Simulation summary

Formula; Case; Theory; Remark; Result
V_O in a-In-Ga-Zn-O (In:Ga:Zn = 1:1:4); 156-atom cell, configuration 5; HSE06 + transition-state theory with r²SCAN prefactors; "a learned potential made the glass; not checked against measurements; corrected for the glass's own relaxation"; "log10 of the defect diffusion coefficient in cm²/s at 100 °C, with the Fermi level at the CBM and trapping at charge 0 -20.1; log10 of the defect diffusion coefficient in cm²/s at 200 °C, with the Fermi level at the CBM and trapping at charge 0 -16.1; log10 of the defect diffusion coefficient in cm²/s at 300 °C, with the Fermi level at the CBM and trapping at charge 0 -13.5; log10 of the defect diffusion coefficient in cm²/s at 400 °C, with the Fermi level at the CBM and trapping at charge 0 -11.7"
scandium replacing gallium paired with oxygen replacing nitrogen at the 180-degree domain wall on (10-10) in wurtzite GaN; zigzag IDB*, defect charge +1 e, positions (0.333, 0.667, 0) and (-0.333, 0.333, 0) in fractions of the non-polar parent unit cell, 1 defect/99 Å² of domain wall, wall constrained to stay flat while moving; r²SCAN on r²SCAN+rVV10 geometries; "not checked against measurements; the path didn't fully converge; uncorrected for its images' field, which can attract the wall"; "largest overall uphill energy for the domain wall to get past the defect, easier of the two directions 3.693 eV; overall energy barrier for the domain wall to pass the defect, harder direction 3.710 eV"
aniline adsorbed on bare W(110); coverage 0.88 per nm², intact; r²SCAN+rVV10; -; "shortest adsorbate–surface C–W distance 2.19 angstrom; shortest adsorbate–surface N–W distance 2.28 angstrom; largest Δd(C-C) on adsorption 0.084 angstrom; largest Δr(C–N) upon adsorption 0.056 angstrom; largest Δr(C–H) upon adsorption 0.026 angstrom"
the reaction RhCl(CO)2* → RhCl(CO)* + CO* on Rh(111) precovered with 23.8 B per nm²; 1.01 nm² cell; optB88-vdW//rev-vdW-DF2; "the same calculation in rev-vdW-DF2 missed its lab check on clean surfaces' barriers; the surface itself rearranges; an adsorbed state may be short-lived; it may split as it lands; the layer has a lower arrangement that the search missed; the barrier may be too high, as the path starts above the reactants' lowest state; the layer rearranges into a lower form than its reference"; reaction barrier measured from the adsorbed reactant 0.64 eV
bare ruthenium(0001); "tetrakis(dimethylamido)hafnium adsorbed on a full inhibitor layer of pyridine (bound by pyridine → pyridine*; 2.5 per nm²), less one molecule per cell,, in-plane cell area 1.57 nm², pressure of the gas 10 Pa"; transition-state theory on r²SCAN+rVV10; "not checked against measurements; with estimated vibrations"; log10 of the fractional coverage of physisorbed or chemisorbed intact molecules in equilibrium with the gas at 250 °C, not counting reactions -3.7
amorphous SiO₂ with 4.1×10¹⁴ OH/cm²; reaction pyrrole → NC4H4* + H* (by N-H scission, opening one of the surface's Si-O bonds), in-plane cell area 1.45 nm², pressure of the gas 10 Pa; transition-state theory on HSE06-D3(BJ)//r²SCAN+rVV10; "r2SCAN+rVV10 missed its lab check on sticking probabilities; one patch of a glass that a learned potential made; the adsorbed and transition states count from slightly different forms of the surface; the slab has a lower form; with estimated vibrations"; log10[k(250 °C)/s⁻¹] for the adsorbed precursor state reacting -9.1
single He atom on freestanding graphene with a pore formed by removing one C₆ ring and replacing the 6 edge atoms with O; saddle-point configuration for penetration; r²SCAN+rVV10; within the noise; imaginary wavenumber along the reaction path (frozen sheet) 67 cm-1
the reaction MoBr4(g) + 4/3 SiH3CH3(g) → Mo(s) + 4/3 SiBr3CH3(g) + 2 H2(g); -; CCSD(T) with measured sublimation enthalpies; -; ΔrH(298 K) -3.48 eV